Simulation summary

1. Y2Sc4Sn3O2(101) slab in I4/mmm, #139, 8.5 Å film: PBEsol surface energy 1.2 J/m2
2. PdIn4(001) slab in P4/nbm, #125, 17.4 Å film: LDA (remark: doubtful: it includes the strain energy of another functional's geometry) surface energy 0.6 J/m2
3. UOS in P4/nmm, (100) surface, 5.6 Å film: SevenNet-l3i5 (machine-learned potential) surface energy 0.9 J/m2
4. PdAg in P-6m2, (11-20) surface, 7.0 Å film: optB88-vdW (remark: doubtful: it includes the strain energy of another functional's geometry) surface energy 1.5 J/m2
5. hcp nickel(11-20) slab, 3.7 Å film: PBEsol surface energy 2.7 J/m2 [observed: Ni (Fm-3m): mean surface energy 1.82 J/m²]
6. Cd6SSe4Te(100) slab in C2, #5, 12.9 Å film: r2SCAN surface energy 0.4 J/m2
7. Nb5Sn(100) slab in Cmmm, #65, 4.6 Å film: AM05 (remark: doubtful: it includes the strain energy of another functional's geometry) surface energy 2.1 J/m2
8. SrMgAu2Ga2(10-10) slab in P-3m1, #164, 3.9 Å film: LDA (remark: doubtful: it includes the strain energy of another functional's geometry) surface energy 1.4 J/m2
9. La4CoTe2(100) slab in I4/mmm, #139, 12.1 Å film: vdW-DF3-opt1 (remark: doubtful: it includes the strain energy of another functional's geometry) surface energy 0.7 J/m2
10. SiGeO4 in Cmmm, (010) surface, 9.2 Å film: r2SCAN+rVV10 (remark: doubtful: it includes the strain energy of another functional's geometry) surface energy 1.7 J/m2
11. VFeGa(110) slab in I4mm, #107, 10.0 Å film: PBEsol surface energy 2.0 J/m2
12. V5GaAl2 in I4/mmm, (100) surface, 5.5 Å film: PBEsol surface energy 2.2 J/m2